{"formula": "TiSnO4", "sg": "I41md", "xc": "r2SCAN", "bulk over shear modulus": 2.12, "longitudinal sound speed [km/s]": 7.94, "transverse sound speed [km/s]": 4.27, "mean sound speed [km/s]": 4.77, "Debye temperature [K]": 633, "minimum lattice thermal conductivity [W/(m K)]": 1.8}
{"formula": "triclinic Mn3Ba3N5", "sg": "No. 2", "xc": "r2SCAN", "bulk over shear modulus": 2.13, "longitudinal sound speed [km/s]": 4.62, "transverse sound speed [km/s]": 2.48, "mean sound speed [km/s]": 2.77, "Debye temperature [K]": 320, "minimum lattice thermal conductivity [W/(m K)]": 0.80}
{"formula": "cubic Ni7Cr", "sg": "No. 225", "xc": "r2SCAN", "remark": "metallic, and in good metals electrons carry most of the heat", "bulk over shear modulus": 1.97, "longitudinal sound speed [km/s]": 6.17, "transverse sound speed [km/s]": 3.40, "mean sound speed [km/s]": 3.79, "Debye temperature [K]": 510, "minimum lattice thermal conductivity [W/(m K)]": 1.5}
{"formula": "TiRh6Zn5", "sg": "Cmmm", "xc": "r2SCAN", "remark": "metallic, and in good metals electrons carry most of the heat", "bulk over shear modulus": 2.41, "longitudinal sound speed [km/s]": 5.52, "transverse sound speed [km/s]": 2.86, "mean sound speed [km/s]": 3.20, "Debye temperature [K]": 400, "minimum lattice thermal conductivity [W/(m K)]": 1.1}